The reaction Si3H8(g) → Si2H5* + SiH3* (dissociative adsorption) at two top atoms that surface each other across a trough (bare Si and bare Si) on Si(110) surface with all other surface sites capped by H (surface supercell of 1.25 nm²) was studied in rev-vdW-DF2//r2SCAN+rVV10 (remark: not checked against measurements), where its adsorption energy before reaction (negative if bound) equals -0.55 eV and its ΔE_rxn from the separated reactants to the product equals -2.51 eV. The etch step HF(g) → F (on 1 Ag) + H (on 3 Ag) (HF breaking its H-F bond) on bare Ag(111) (1.15 nm² cell) was studied in rev-vdW-DF2//r2SCAN+rVV10 (remark: not checked against measurements), where its adsorption energy before reaction (negative if bound) equals -0.13 eV and its ΔE from the separated reactants to the product equals 0.67 eV. The etch step (*O)2Si(OH)2 + HF(g) → (*O)SiF(OH)2 + *OH (HF breaking the Si-O back bond, with a neighbouring group of the surface as the proton's relay) on hydroxylated low-quartz SiO2(0001) with 9.7 geminal Si-OH per nm² (cell area 1.44 nm²) was studied in ωB97M-V//r2SCAN+rVV10 with a CCSD(T) cluster correction (remark: not checked against measurements), where its adsorption energy before reaction (negative if bound) equals -0.45 eV and its ΔE from the separated reactants to the product equals 0.54 eV. The etch step (*Ge)2(*GeH)GeH + HBr(g) → (*Ge)2GeHBr + *GeH2 (HBr breaking the Ge-Ge dimer bond) on H/Ge(100)-(2×1) with H-Ge-Ge-H dimers (in-plane cell area of 1.28 nm²) was studied in rev-vdW-DF2//r2SCAN+rVV10 (remark: not checked against measurements), where its reactant adsorption energy (negative if bound) equals -0.17 eV and its reaction energy ΔE_r (product relative to isolated reactants) equals -0.69 eV. The etch step (*Ge)(*GeH)(*Si)SiH + H2O(g) → (*Ge)(*Si)SiH(OH) + *GeH2 (H2O breaking the Si-Ge dimer bond) on Si0.5Ge0.5(100)(2×1) with one H per dimer atom (initial bond lengths at one Si site: Si–H 1.49 Å, Si–Si 2.36 Å, Si–Ge 2.40 and 2.45 Å, cell area 1.22 nm²) was studied in r2SCAN+rVV10 (remark: not checked against measurements; one random arrangement of the alloy), where its adsorption energy before reaction (negative if bound) equals -0.19 eV, its ΔE from the separated reactants to the product equals -0.73 eV and its reaction energy from the separated reactants to the product, at the best site found equals -0.79 eV. The reaction Zn(CH3)2(g) → ZnCH3* + CH3* (dissociative adsorption; ZnCH3 goes to the P atom and CH3 to the In atom) at two top atoms that surface each other across a trough (bare In and bare P) on clean InP(110) (1.47 nm² cell) was studied in ωB97M-V//r2SCAN+rVV10 (remark: not checked against measurements), where its adsorption energy before reaction (negative if bound) equals -0.96 eV and its ΔE_rxn from the separated reactants to the product equals -0.86 eV. The reaction N-SiCl3* + H → N-SiCl2* + HCl (ligand's removal by a hydrogen atom; following N-H* + SiCl4 → N-SiCl3* + HCl; the grafted Si is bonded to one NH of the surface) on (0001) surface of β-Si3N4 covered by 6.0 NH2 and 6.0 NH per nm² (surface supercell of 1.50 nm²) was studied in r2SCAN+rVV10 (remark: not checked against measurements), where its adsorption energy before reaction (negative if bound) equals -0.11 eV, its net reaction energy including product desorption, from separated reactants to separated products equals 0.22 eV, its reaction energy from separated reactants to adsorbed products, before desorption equals 0.07 eV and its E_des of the gaseous product equals 0.15 eV. Within HSE06-D3(BJ)//r2SCAN+rVV10, the reaction NH3(g) + H* → NH2* + H2(g) (exchange with a surface group; the two bonds swap partners) at a surface Si atom on 4H-SiC(0001):H (surface supercell of 0.98 nm²) (remark: not checked against measurements) is found to have an adsorption energy before reaction (negative if bound) of -0.12 eV, a net reaction energy including product desorption, from separated reactants to separated products of -0.45 eV, a reaction energy from separated reactants to adsorbed products, before desorption of -0.51 eV and an E_des of the gaseous product of 0.06 eV. Within HSE06-D3(BJ)//r2SCAN+rVV10, the reaction O-Ti(NMe2)3* + H2O → O-Ti(NMe2)2(OH)* + HNMe2 (co-reactant's ligand exchange; following O-H* + Ti(NMe2)4 → O-Ti(NMe2)3* + HNMe2; the grafted Ti is bonded to one O of the surface) on hydroxylated anatase TiO2(001), with 4.7 terminal OH per nm² (1.28 nm² cell) (remark: not checked against measurements) is found to have an adsorption energy before reaction (negative if bound) of -0.68 eV, a net reaction energy including product desorption, from separated reactants to separated products of -0.40 eV, a reaction energy for the lowest-energy site found, between separated reactants and separated products of -0.56 eV, a reaction energy from separated reactants to adsorbed products, before desorption of -0.68 eV and an E_des of the gaseous product of 0.28 eV. The ligand transfer O* + NbF5 → O-NbF4* + F*, which hands F to a top Cu atom (originally bonded to 3 O) on bare CuO(111) (1.39 nm² cell) was studied in HSE06-D3(BJ)//r2SCAN+rVV10 (remark: not checked against measurements; r2SCAN+rVV10 distorts this crystal's cell), where its adsorption energy before reaction (negative if bound) equals -2.52 eV and its ΔE from the separated reactants to the product equals -2.38 eV. The reaction Al(CH3)3(g) → Al(CH3)2* + CH3* (dissociative adsorption; Al(CH3)2 goes to the N atom and CH3 to the Al atom) at two bonded surface atoms (bare Al and bare N) on AlN(11-20) surface without adsorbates (surface supercell of 1.07 nm²) was studied in ωB97M-V//r2SCAN+rVV10 (remark: not checked against measurements), where its adsorption energy before reaction (negative if bound) equals -2.98 eV. The etch step *Hf + *OH + HBr(g) → *Hf-Br + H2O(g) (HBr turning OH into H2O; once the site has reacted with 1 HBr) on clean m-HfO2(001) (cell area 1.06 nm²) was studied in rev-vdW-DF2//r2SCAN+rVV10 (remark: not checked against measurements; the reference surface relaxed to a lower form; the surface is metastable, as it has a lower form), where its adsorption energy before reaction (negative if bound) equals -0.55 eV, its reaction energy ΔE = E(separated products) − E(separated reactants) equals -0.11 eV, its reaction energy from the separated reactants to the adsorbed products, before desorption equals -0.49 eV and its desorption energy (E_des) of the gas-phase product equals 0.38 eV. The ligand transfer O* + NbCl5 → O-NbCl4* + Cl*, which hands Cl to a top Zr atom (originally bonded to 6 O) on clean m-ZrO2(-111) (cell area 1.33 nm²) was studied in rev-vdW-DF2//r2SCAN+rVV10 (remark: not checked against measurements), where its adsorption energy before reaction (negative if bound) equals -2.87 eV and its ΔE from the separated reactants to the product equals -3.07 eV.